Within MACE-MPA-0 (machine-learned potential), Cu2 In1 Pd1 (P4/mmm, no. 123) is found to have a lowest optical phonon frequency at Γ (imaginary shown as negative) of 102.3 cm⁻¹.